Computed values

1. Ti2Ni2GeSi in Pmn21, (100) surface, 5.5 Å film: DFT (PBE) (remark: doubtful: it includes the strain energy of another functional's geometry) surface energy per unit area 2.4 J/m2
2. rhombohedral LaYAl₂O₆ in R32, rhombohedral, Pb substitutional on Al, 1 in 8: DFT (LDA) substitution energy 9.3 eV
3. GaSe, sheet: revPBE+D3(BJ) electron affinity (EA) 3.6 eV
4. InGaAlN3 in P21: PET-OMat-S (machine-learned potential) volume per atom 13 Å^3/atom
5. orthorhombic Ta₂NbGe₄Si₂(001) slab in C222, orthorhombic, 6.7 Å film: DFT (r2SCAN) surface energy per unit area 2.0 J/m2
6. trigonal InGa₂Sb₂As(112̄0) slab in P3m1, trigonal, 6.5 Å film: DFT (PBE) E_vac − E_VBM 4.6 eV
7. InScAl2O6 in P21/c, (010) surface, 5.1 Å film: MACE-MPA-0 (machine-learned potential) surface energy per unit area 0.8 J/m2
8. trigonal AuCuSn₂(112̄0) slab in P3̄m1, trigonal, 6.5 Å film: PET-OMat-S (machine-learned potential) surface energy per unit area 0.7 J/m2
9. orthorhombic ordered GaP₀.₅As₀.₅(100) slab in Pmn2₁, orthorhombic, 7.9 Å film: DFT (PBEsol) electron affinity (EA) 4.1 eV
10. WN2 in P-6m2: RPBE computed band gap 1.0 eV
11. monoclinic Cd₅HgS₆(010) slab in Cm, monoclinic, 18.9 Å film: PBE0@PBE E_vac − E_VBM 6.9 eV
12. rhombohedral CdCl₂ in R3̄m, rhombohedral, sheet, 5 layers: DFT (r2SCAN) E_vac − E_VBM 8.3 eV